DFT results

cubic Fe2Al3Si (Fd-3m), substitutional antimony on the iron site (Sb_Fe), 1 of 8 replaced by rMS-RPBEl (remark: doubtful: the average over energy may be far from the value at the Fermi level itself, and can even change the other way) -> density of states within about 0.4 eV of the Fermi energy 0.453 states/eV per atom
orthorhombic Ca2Al3 (Fdd2) by DFT-HSE06 (remark: doubtful: it includes the strain energy of another functional's geometry) -> E_f -0.25 eV/atom
orthorhombic ZrTi2WN2 (Amm2) by DFT (LDA) (remark: doubtful: it includes the strain energy of another functional's geometry) -> E_f -1.43 eV/atom
orthorhombic Hf3AlN (Cmcm) by DFT-r2SCAN -> density of states within about 0.4 eV of the Fermi energy 0.459 states/eV per atom
K2HgSnSe4 (I-42m), (100) surface, 12.0 Å film by HISS -> conduction band minimum below the vacuum level 3.52 eV
tetragonal Sr2MgIr4Sb3 (P-4m2), neutral antisite magnesium on the antimony sublattice (Mg_Sb) (4-fold site), supercell size: 30 atoms by DFT-PBEsol -> density of states within about 0.4 eV of the Fermi energy 0.481 states/eV per atom
orthorhombic Pb3CdSeTe3 (Amm2), (010) slab, thickness t = 13.2 Å by HISS (remark: doubtful: the cell's symmetry or starting geometry may have kept it from a lower structure) -> conduction band minimum below the vacuum level 4.43 eV
orthorhombic CaLaSi2 (Cmcm), (001) slab, thickness t = 16.4 Å by DFT-r2SCAN -> work function 3.69 eV
tetragonal MgHfZn (P4/nmm), (100) slab, thickness t = 6.4 Å by HSEsol+SOC -> theoretical E_gap 0.00 eV
cubic Ca3ZnN (Pm-3m) by DFT-PBEsol -> E_f -0.54 eV/atom
ordered Sn0.5Ge0.5Se, neutral germanium vacancy (V_Ge) (site 1 of 2) in a sheet, 32-atom supercell, referenced to the pure elements by MACE-MPA-0 (machine-learned potential) -> ΔEf 0.44 eV
monoclinic Cu2Ru3O8 (C2/m), (100) slab, thickness t = 9.4 Å by DFT (LDA) (remark: doubtful: it includes the strain energy of another functional's geometry) -> surface energy per unit area 0.61 J m-2